Simulation summary

With MACE-MPA-0 (machine-learned potential), we obtain for AlCuPt$_2$ (Pmmm, orthorhombic) a shear modulus (Hill average) of 70.70 GPa, a Young's modulus (Hill average) of 190.4 GPa, a Poisson's ratio (Hill average) of 0.346, a longitudinal speed of sound in a polycrystal of 4.607 km/s, a transverse speed of sound in a polycrystal of 2.234 km/s and an elastic Debye temperature of 309.5 K.
Calculations on Ag$_3$Cs$_3$Sb$_2$ (R-3m, rhombohedral) with DFT (r2SCAN) yield a density of 5.310 g/cm³, a mean distance to the nearest neighbour of 3.190 Å, a lattice constant a of 6.712 Å, a lattice constant c of 23.23 Å and a mean distance from the Sb site to its 3 nearest neighbours of 2.706 Å.
Calculations on ZnAgCuSiSTe$_3$ (P1, triclinic) (biaxially strained by +1.6% in the (001) plane, cell otherwise fixed) with PBEsol0 yield a calculated band gap of 1.60 eV.
Calculations on YZrCu2 (Amm2) (on the lattice of YZrPd2) with DFT-PBEsol yield a density of states within about 0.2 eV of the Fermi level of 1.062 states/eV per atom, a mean Fermi velocity of 2.001 10⁵ m/s, a Drude plasma energy (mean over directions) of 2.777 eV and a resistivity times mean free path, ρλ (mean over directions) of 16.55 10⁻¹⁶ Ω m².